Simulation summary

- bulk solid phase of LiF in Fm-3m, etch reaction LiF(s) + en(g) → LiF(en)(g) (en = ethylenediamine): ωB97M-V//r²SCAN+rVV10 (remark: only r2SCAN+rVV10 has a lab check's verdict) overall energy of reaction per atom etched 1.57 eV
- CdF2(111), reaction Cd* + 2 F* + 2 Ga(NMe2)3(g) → Cd vacancy + Cd(NMe2)2(g) + 2 GaF(NMe2)2(g) at a top Cd atom (originally bonded to 7 F), 1.50 nm² cell: RPBE//r²SCAN+rVV10 (remark: r2SCAN+rVV10 missed its lab check on which materials etch) overall energy of reaction per atom etched 2.05 eV
- fluorinated rutile SnO2(110) slab with 9.3 surface F per nm², reaction Sn* + 4 F* + TMEDA(g) → Sn vacancy + SnF4(TMEDA)(g) (TMEDA = tetramethylethylenediamine) at a top Sn atom (originally bonded to 5 O and 1 F), 1.29 nm² slab cell: r²SCAN+rVV10 (remark: not checked against measurements; sensitive to the slab's thickness) overall energy of reaction per atom etched 3.24 eV
- SrF2(111), reaction Sr* + 2 F* + HNMe2(g) → Sr vacancy + SrF(NMe2)(g) + HF(g) at a top Sr atom (originally bonded to 7 F), 1.29 nm² cell: RPBE//r²SCAN+rVV10 (remark: r2SCAN+rVV10 missed its lab check on which materials etch) overall energy of reaction per atom etched 6.74 eV